When Bi substituting for In in ordered In0.25Al0.75P (P-43m, cubic) (ordered alloy) is calculated with DD-RSH-CAM, the distance from the Bi atom to its nearest neighbour, P (charge +2) is 2.58 Å, the displacement of the Bi atom from the lattice site (charge +2) is 0.00 Å, the distance from the Bi atom to its nearest neighbour, P (charge +1) is 2.65 Å, the displacement of the Bi atom from the lattice site (charge +1) is 0.01 Å, the distance from the Bi atom to its nearest neighbour, P (charge 0) is 2.70 Å and the displacement of the Bi atom from the lattice site (charge 0) is 0.01 Å.
When Bi substituting for B in zinc-blende BP (F-43m, cubic) is calculated with DFT-r2SCAN, the distance from the Bi atom to its nearest neighbour, P (charge +2) is 2.37 Å, the displacement of the Bi atom from the lattice site (charge +2) is 0.09 Å, the distance from the Bi atom to its nearest neighbour, P (charge +1) is 2.41 Å, the displacement of the Bi atom from the lattice site (charge +1) is 0.13 Å, the distance from the Bi atom to its nearest neighbour, P (charge 0) is 2.42 Å and the displacement of the Bi atom from the lattice site (charge 0) is 0.36 Å.